Calculated properties

According to B2GP-PLYP-D3(BJ)//ωB97X-D3(BJ), gaseous As(NH2)(OtBu)2 (name: aminobis(tert-butoxy)arsine) (remark: not checked against measurements) has a vertical ionization energy of 8.69 eV and an IP_ad of 8.05 eV.
At the CCSD(T)//ωB97X-D3(BJ) level, gaseous Te(OH)(OtBu) (name: (tert-butoxo)(hydroxo)tellurium) (remark: not checked against measurements) shows a vertical ionization energy of 8.10 eV, an IP_ad of 7.84 eV, an EA_ad of 1.04 eV and an anion vertical electron detachment energy (VEDE) of 2.71 eV.
At the CCSD(T)//ωB97X-D3(BJ) level, gaseous ZrF3(NMe2) (name: (dimethylamido)trifluorozirconium) (remark: not checked against measurements) shows a vertical ionization energy of 9.26 eV, an IP_ad of 8.59 eV, an EA_ad of 0.25 eV and an anion vertical electron detachment energy (VEDE) of 1.46 eV.
At the r2SCAN-D4//ωB97X-D3(BJ) level, gaseous CrO2(OH)(OiPr) (name: hydroxo(isopropoxo)dioxochromium) (remark: not checked against measurements; the double hybrid and the other functionals disagree) shows a vertical ionization energy of 10.28 eV, a vertical electron affinity EA_v of 1.26 eV, an EA_ad of 2.26 eV and an anion vertical electron detachment energy (VEDE) of 3.07 eV.
At the r2SCAN-D4//ωB97X-D3(BJ) level, gaseous GaMe2(iPr-amd) (name: (N,N'-diisopropylacetamidinato)dimethylgallium) (remark: not checked against measurements) shows a vertical ionization energy of 7.29 eV and an IP_ad of 7.01 eV.